Formula  Symmetry  Theory  Bulk modulus [GPa]
monoclinic Mg2CdBi2  #11  r2SCAN+rVV10  43
tetragonal Ti2MoCo4Al  #123  r2SCAN  182